{"compound": "Li5Mn3As4", "space_group": "P-43m, No. 215", "system": "double counting: fixed, bands: r2scan, kelvin: 600, wavelength: 5000", "method": "r²SCAN+DMFT at 600 K with no U on the anions and a fixed double counting", "PM-phase bandgap E_g in the DMFT calculation of optical spectra [eV]": 0.0, "DMFT reflectance at 5000 nm [%]": 68, "DMFT-calculated linear absorption coefficient for 5000 nm light [per μm]": 12.7, "ratio of DMFT to DFT optical spectral weight up to 0.5 eV [%]": 35, "flat-surface solar absorptivity calculated by DMFT [%]": 62, "DMFT luminous transmittance of a 10 nm thick metallic film [%]": 46}
{"compound": "TiTaO4", "space_group": "Cmmm, No. 65", "system": "double counting: following, bands: r2scan, kelvin: 600, wavelength: 5000", "method": "r²SCAN+DMFT at 600 K with no U on the anions", "PM-phase bandgap E_g in the DMFT calculation of optical spectra [eV]": 0.0, "DMFT reflectance at 5000 nm [%]": 92, "DMFT-calculated linear absorption coefficient for 5000 nm light [per μm]": 28.5, "ratio of DMFT to DFT optical spectral weight up to 0.5 eV [%]": 72, "flat-surface solar absorptivity calculated by DMFT [%]": 73, "DMFT luminous transmittance of a 10 nm thick metallic film [%]": 90}
{"compound": "MgTi2N3", "space_group": "P-3m1, No. 164", "system": "double counting: following, bands: r2scan, kelvin: 600, wavelength: 633", "method": "r²SCAN+DMFT at 600 K with no U on the anions", "PM-phase bandgap E_g in the DMFT calculation of optical spectra [eV]": 0.0, "DMFT reflectance at 633 nm [%]": 20, "DMFT-calculated linear absorption coefficient for 633 nm light [per μm]": 16.4, "ratio of DMFT to DFT optical spectral weight up to 0.5 eV [%]": 92, "fraction of incident solar energy absorbed by the flat metal surface in DMFT [%]": 61, "light transmittance τ_v (10 nm film, DMFT) [%]": 60}
{"compound": "SrVO3", "space_group": "C2221, No. 20", "system": "double counting: following, bands: r2scan, kelvin: 600, wavelength: 5000", "method": "r²SCAN+DMFT at 600 K with no U on the anions", "PM-phase bandgap E_g in the DMFT calculation of optical spectra [eV]": 0.0, "DMFT reflectance at 5000 nm [%]": 83, "DMFT-calculated linear absorption coefficient for 5000 nm light [per μm]": 21.4, "ratio of DMFT to DFT optical spectral weight up to 0.5 eV [%]": 82, "flat-surface solar absorptivity calculated by DMFT [%]": 74, "DMFT luminous transmittance of a 10 nm thick metallic film [%]": 91}